Simulation summary

We ran HSE06 on r²SCAN geometries on an O atom (bonded to 1 In, 1 Ga and 1 Zn; 3.70 Å from the defect) at an O vacancy (charge 0; the missing O was bonded to 3 In; nearest metals In at 1.8 Å, In at 1.9 Å, In at 2.3 Å, Ga at 3.2 Å and Zn at 3.6 Å) in low-density amorphous InGaZnO4 (4.75 g/cm³) (remark: such values missed their lab check; a learned potential made the glass) and found that its ¹⁷O quadrupolar coupling constant C_Q is 3.96 MHz.